| compound | space group | case | method | remark | maximum host-atom displacement [Å] |
|---|---|---|---|---|---|
| Hf3PdNiAuAl3 | P3 | neutral hydrogen interstitial defect, calculated in a cell of 27 atoms | r²SCAN | - | 0.100 |
| ZrRh8Sb2 | Immm | neutral hydrogen interstitial defect, calculated in a cell of 33 atoms | r²SCAN | - | 0.091 |
| Ga3BNP3 | Amm2 | neutral phosphorus vacancy defect (next to 2 B), calculated in a cell of 32 atoms | r²SCAN | - | 0.436 |
| CdRhF6 | R-3 | neutral oxygen interstitial defect, calculated in a cell of 32 atoms | r²SCAN | - | 1.031 |
| Ba4PbSn3O12 | Im-3m | neutral lithium interstitial defect, calculated in a cell of 40 atoms | r²SCAN | - | 0.316 |
| La2CoPtO6 | P21/c | neutral hydrogen interstitial defect, calculated in a cell of 40 atoms | r²SCAN | - | 0.249 |
| Si7C | I-42m | neutral silicon vacancy defect (site 2 of 3), calculated in a cell of 32 atoms | r²SCAN | doubtful | 0.465 |
| Mg2InAl3O8 | C2/m | neutral oxygen vacancy defect (next to 1 Al), calculated in a cell of 28 atoms | r²SCAN | - | 0.474 |